Formula  Symmetry  Case  Theory  Remark  Result
ordered Rb₀.₂₅K₀.₅Na₀.₂₅Br  P2/m, #10  -  DFT-HSE06  -  mean electron effective mass 0.38 electron masses
Ti2NbNi  P4/mmm  -  HISS  doubtful: it relaxed to a cell whose proportions differ from the given one's by over 8%  calculated band gap 0.00 eV
AgLa2C3O9F  P-6m2  -  DFT-PBEsol  -  shear modulus (Hill average) 32.15 GPa; Young's modulus (Hill average) 87.42 GPa; elastic constant C11 177.8 GPa; elastic constant C12 90.74 GPa; elastic constant C13 60.77 GPa
LaCuP  P63/mmc  on the lattice of LaRhP  DFT-r2SCAN  -  resistivity from phonons at 300 K (in the basal plane) 55.23 μΩ cm; resistivity from phonons at 300 K (along c) 123.8 μΩ cm; electron-phonon coupling constant λ 0.556; electrons' mean free path at 300 K 2.505 nm
ordered Cd₀.₂Hg₀.₈S₀.₂Te₀.₈  Imm2, #44  -  DFT-PBEsol  without LO-TO splitting  highest zone-center phonon frequency 230 cm⁻¹
MoW₂Ta  Imm2, #44  -  DFT-PBEsol  doubtful: differences from other cells or methods may come from unequal k-meshes, smearings or other settings  lowest optical phonon at the zone centre (negative if imaginary) 151.3 cm⁻¹
Cd5SSe4  R3m  -  Stillinger-Weber (force field)  -  bulk modulus 55 GPa
MgCa₂S₃  P3̄m1, #164  -  PET-OMAD-S (machine-learned potential)  -  lowest optical phonon at the zone centre (negative if imaginary) 126.6 cm⁻¹; mean lattice thermal conductivity at 300 K 10.57 W/(m K); lattice thermal conductivity across the c axis at 300 K 10.12 W/(m K); lattice thermal conductivity along the c axis at 300 K 11.46 W/(m K); mean lattice thermal conductivity at 300 K with a single isotope of each element 10.95 W/(m K)